Crystal & Symmetry & System & Theory & Remark & Result \\
\hline
H-saturated diamond(111) with every topmost C atom capped by one H & - & etch step (*C)3CH + H2O(g) → (*C)2CH(OH) + *CH (H2O breaking the C-C back bond), supercell cross-section 0.88 nm² & transition-state theory on HSE06-D3(BJ)//r2SCAN+rVV10 with a CCSD(T) cluster correction & r2SCAN+rVV10 missed its lab check on barriers & log10 of the forward rate per vacant site (s⁻¹) from the gas at a reactant partial pressure of 1 Torr and 25 °C -110.3; log10 of the forward rate per vacant site (s⁻¹) from the gas at a reactant partial pressure of 1 Torr and 250 °C -61.7; log10 of the forward rate per vacant site (s⁻¹) from the gas at a reactant partial pressure of 1 Torr and 600 °C -35.7; log10 of the rate constant in s⁻¹ for reaction from the adsorbed state at 25 °C -104.6 \\
TaN & P-6m2 & Ir_Ta & PBEsol on r2SCAN geometries & not checked against measurements; may not be converged with the cell's size & Ir impurity formation energy, referenced to bulk Ir and bulk Ta 4.87 eV \\
amorphous In-Ga-Zn oxide (In:Ga:Zn = 10:1:1) & - & In atom (neighbours O at 2.14, 2.25, 2.25, 2.41 and 2.57 Å; H at 1.75 Å; nearest metal Zn at 3.06 Å; 1.75 Å from the defect) at an O vacancy holding one H (charge -1; as H on metal; the missing O was bonded to 4 In; nearest metals In at 2.0 Å, In at 2.5 Å, In at 2.5 Å, Ga at 2.7 Å and In at 3.2 Å) & HSE06 on r2SCAN geometries & such values missed their lab check, which had only other elements; a learned potential made the glass; it may ionize in a larger cell; metals trap two of the electrons, and in HSE06 such forms are almost never as stable as charge +1; includes a lasting rearrangement of the glass & quadrupole coupling constant C_Q of ¹¹⁵In -461 MHz; η (EFG) 0.29 \\
CH3CHOH adsorbed on the (0001) surface of ruthenium precovered with 1.3 hfac per nm² & - & 1.59 nm² cell, hfac: hexafluoroacetylacetonate & optB88-vdW//rev-vdW-DF2 & the same calculation in rev-vdW-DF2 missed its lab check on clean surfaces; the clean surface's cell may differ in width & ΔE_ads relative to the clean surface (positive = weaker adsorption) -0.33 eV \\